Calculated properties

At the GGA-PBEsol level, a (10-10) slab of GdCd₃ in P6₃/mmc (11.4 Å thick film) shows a surface formation energy of 1.00 J/m².